Computed values

Mg2HfTi2C2O3 (No. 166) by DFT (r2SCAN) => net magnetization 0.00 Bohr magnetons per atom
RbPr2LuRe2O12 (C2/c) by DFT (r2SCAN) (remark: 4f moments left out) => net magnetization 0.00 Bohr magnetons per atom
K3Na3Sc2In4O12 (No. 164) by DFT (r2SCAN) => net magnetization 0.00 Bohr magnetons per atom
Al2TiO5 (C2/c) by hybrid DFT (HSE06) => net magnetization 0.00 Bohr magnetons per atom
Hg3CdTe4 (No. 215) by r2SCAN+rVV10 => net magnetization 0.00 Bohr magnetons per atom
HfW2N4 (Pmc21) by DFT (r2SCAN) => net magnetization 0.00 Bohr magnetons per atom
SrCa4Ir (No. 87) by DFT (r2SCAN) => net magnetization 0.00 Bohr magnetons per atom
AlSiS (No. 166) by r2SCAN+rVV10 => net magnetization 0.00 Bohr magnetons per atom